* Au-In compound AuIn (P63/mmc): MS0 formation energy -0.33 eV/atom; vs experiment: AuIn (phase not stated): formation enthalpy -10.8 kcal/mol (298.15 K)
* manganese cobalt ruthenium antimonide (MnCoRu4Sb2) (P4/mmm), (2+2) SL: PBEsol (remark: not the ground state) net magnetic moment 0.68 μB/atom
* Li3AgH4Se2S2 (P1), (1+1) SL: HSE06 mean distance from S to its nearest neighbour 1.343 Å
* Cr2TiTe2Se2 (P21/m), (2+2) SL: PBEsol+DMFT largest lasting moment of a d shell in the paramagnet 3.879 μB, largest instantaneous moment of a d shell 4.025 μB
* FrKAu2Te2 (P-3m1): r2SCAN formation energy -0.76 eV/atom
* LaYIr2AlGa2 (Cm), (1+1) SL: r2SCAN density of states within about 0.4 eV of the Fermi level 0.487 states/eV per atom
* SiGeS4 (Pc), (2+2) SL: HSE06 theoretical band gap 3.94 eV
* Cr2CN (C2/m), (2+2) SL: LDA density of states within about 0.4 eV of the Fermi level 0.543 states/eV per atom
* MgCdSe2 (I-42d): MGGAC theoretical band gap 2.90 eV
* Hf3Zr3Ge2N (P31m), (1+1) SL: PET-MAD-S 1.6 (machine-learned potential) volume 20.1 Å³/atom
* Nb-Pd-Pt compound Nb2Pd3Pt3 (Pmmm), (1+1) SL: WC density of states within about 0.4 eV of the Fermi level 0.525 states/eV per atom
* Pd-Cu-Au compound PdCu4Au2 (P-4m2): PBEsol formation energy 0.04 eV/atom